Calculated properties

compound  space group  functional  result
YMgGe  #139  r²SCAN  ε2 at 0.5 eV excluding the intraband (Drude) term 20; ε2 at 0.75 eV excluding the intraband (Drude) term 24; ε2 at 1 eV excluding the intraband (Drude) term 23; ε2 at 1.25 eV excluding the intraband (Drude) term 18; ε2 at 1.5 eV excluding the intraband (Drude) term 16; ε2 at 2 eV excluding the intraband (Drude) term 13
CaAgSb  #62  GW (G0W0@HSE06)  quasiparticle renormalization factor Z at the VBM 0.79; quasiparticle residue at the bottom of the conduction band 0.78
MnCoSi₂  #4  r²SCAN  magnitude of e²qQ/h at the Co site 15.1 MHz; highest-frequency Co NQR line 3.19 MHz
C₁₉H₁₈N₂  #2  r2SCAN+rVV10 shifted to the HSE06 gap  zero-frequency electronic refractive index 1.89; clamped-ion dielectric permittivity ε(∞) 3.56; refractive index at a wavelength of 589 nm 2.01; long-wavelength birefringence 0.604; birefringence value (Δn) at λ = 589 nm 0.797; direct absorption onset at α = 1 μm⁻¹ 3.23 eV
ScZrTe₄  #10  r2SCAN+rVV10  cell volume per atom 30.6 Å^3/atom
Sc3SbSe2  C2/c  r²SCAN  Sc 3d PDOS at EF (states/eV/Sc atom) 0.90; Sb 5s PDOS at EF (states/eV/Sb atom) 0.005; Sb 5p PDOS at EF (states/eV/Sb atom) 0.11; Se 4p PDOS at EF (states/eV/Se atom) 0.053
Ta2C  Pbcn  r²SCAN  g(EF) 0.28 per eV per atom
HfCrC  #189  r²SCAN  mean Bader effective charge QB of Hf 1.56 e; mean Bader effective charge QB of Cr 0.30 e; mean Bader effective charge QB of C -1.85 e
RbK(O2)2  C2/m  r²SCAN  electron effective mass m* 1.70 mₑ
CaMg₂Pt  #62  r²SCAN  average atomic basin volume of calcium from Bader analysis 15.4 Å3; average atomic basin volume of magnesium from Bader analysis 10.0 Å3; average atomic basin volume of platinum from Bader analysis 53.6 Å3
Ba₈Ca₃  #12  r²SCAN  shortest Ca–Ca distance 4.08 Å; shortest Ba–Ba distance 4.12 Å; dNN(Ba–Ca) 4.14 Å
Cs₃NaTl₂F₉  #164  r²SCAN  D(EF) with spin-orbit interaction 0.11 per eV per atom